Computed values

Formula & Space group & System & Method & Remark & Substitutional energy [eV] \\
\hline
FeSb$_2$Se$_4$ & P$\bar{1}$ & $\mathrm{As_{Se}}$ (site 2 of 4), site fraction 1/16 & r2SCAN & not the ground state; doubtful & 0.82 \\
4Hb-TaSe$_2$ & P6$_3$/mmc & $\mathrm{P_{Se}}$ (site 1 of 2), site fraction 1/24 & PET-OMAD-S (machine-learned potential) & doubtful: it includes the strain energy of another functional's geometry & 0.91 \\
NbZr$_5$C$_5$ & C2/m & $\mathrm{Hf_{Zr}}$ (site 1 of 3), site fraction 1/15 & vdW-DF2 & doubtful: it includes the strain energy of another functional's geometry & 0.00 \\
TaWN & P31m & S substituting for N (site 2 of 2), 1 in 9 & MACE-MPA-0 (machine-learned potential) & - & 2.10 \\
TiAl3-type InPd$_3$ & - & $\mathrm{Cd_{In}}$, site fraction 1/8 & HSE06 & - & 0.92 \\
AlHfSr$_2$O$_6$ & Fm$\bar{3}$m & $\mathrm{Zr_{Sr}}$, site fraction 1/8 & MS-B86bl & doubtful: it includes the strain energy of another functional's geometry & -3.48 \\
L21 InPd$_2$Gd & - & $\mathrm{Ca_{Gd}}$, site fraction 1/8 & PET-OMat-S (machine-learned potential) & - & 0.49 \\
Ga$_2$Zn$_3$CdAg$_2$S$_8$ & P1 & $\mathrm{Te_{S}}$ (site 2 of 8), site fraction 1/16 & PBEsol & - & 1.01 \\
pyrochlore Ta$_2$Ca$_2$O$_7$ & - & $\mathrm{S_{O}}$ (next to 2 Ta), site fraction 1/28 & HSE06 & - & 4.61 \\
Rh$_2$SrB$_2$ & Fddd & $\mathrm{O_{B}}$, site fraction 1/12 & r2SCAN & - & -0.45 \\
Nb$_3$Si$_2$ & P4/mbm & $\mathrm{Sc_{Nb}}$ (6-fold site), site fraction 1/18 & MACE-MPA-0 (machine-learned potential) & - & -0.21 \\
CuSeO$_4$ & C2/c & $\mathrm{Ta_{Se}}$, site fraction 1/6 & r2SCAN & - & -5.85 \\